Computed values

| Compound | Symmetry | System | measured | Theory | Remark | E_form [eV per atom] |
|---|---|---|---|---|---|---|
| Y6ScAlN8 | C2/m | - | - | r2SCAN | doubtful: it includes the strain energy of another functional's geometry | -1.84 |
| GeSi₂C₃ | I4̄m2, No. 119 | - | - | PBEsol | - | -0.05 |
| GaAlBAs₃ | C222₁, No. 20 | - | - | PBE | - | -0.18 |
| K4BiPO5 | Amm2 | - | - | SCAN | doubtful: it includes the strain energy of another functional's geometry | -1.62 |
| BaCaPd4As4 | I4/mmm | - | - | MS2 | doubtful: it includes the strain energy of another functional's geometry | -0.73 |
| BaCaGa₂Bi₂ | P2/m, No. 10 | - | - | PBE | doubtful: it includes the strain energy of another functional's geometry | -0.51 |
| CuAu-type NiPt | - | - | Pt0.5Ni0.5 (alloy, Fm-3m): formation enthalpy -9.264 kJ/mol (298 K, solid solution, from solid Pt and Ni) | PBE | - | -0.10 |
| Tm₂Co₃Sn | P6₃/mmc, No. 194 | - | - | PBE | - | -0.33 |
| PbCdSSe | Pmm2, No. 25 | - | - | PBEsol | - | -0.40 |
| LaYAl₂O₆ | P3̄m1, No. 164 | - | - | revTPSS | - | -3.18 |
| gamma′-Ni₃Al | - | - | formation enthalpy -153.1 kJ/mol | r2SCAN | doubtful: it includes the strain energy of another functional's geometry | -0.43 |
| AlGaO₃ | R32, No. 155 | - | - | PBE | - | -2.40 |
| RbSb₂ | C2/m, No. 12 | - | - | MACE-MPA-0 (machine-learned potential) | - | -0.29 |
| LiTaO3 | R-3 | R3 order with 57% unlike pairs | LiTaO3 (hexagonal, R3c): formation enthalpy -1419.2 kJ/mol (298 K) | PBEsol | doubtful: it includes the strain energy of another functional's geometry | -2.56 |
| Sr₂ZrTiO₆ | I4/m, No. 87 | - | - | PBEsol | - | -3.32 |
| HfSn3C4 | P-43m | - | - | PBE | - | 0.53 |